[Stillinger-Weber (force field)] Hg3Zn3SeS3Te2 (Cm): shear sound speed (polycrystalline) = 1.970 km/s, Debye temperature ΘD from the average sound velocity = 223.1 K
[MACE-MPA-0 (machine-learned potential)] Y3LuNi16Cd4 (P-43m): shear sound speed (polycrystalline) = 2.566 km/s, Debye temperature ΘD from the average sound velocity = 350.1 K